Simulation summary

When PbTi₃O₇(100) grown on CuGaS₂(110) is calculated with r2SCAN+rVV10, the work of separation is 0.846 J/m², the shortest distance across is 1.83 Å and the interface dipole is -1.27 eV.